Computed values

When Cu2NiAl (space group Fm-3m, cubic) is calculated with r²SCAN, the formation energy from the elements is -0.22 eV/atom. We ran GGA-PBE on zinc metastannate (ZnSnO3) (space group Pnma, orthorhombic) and found that its ΔE (vs. P2/c phase) is -97.12 meV atom⁻¹.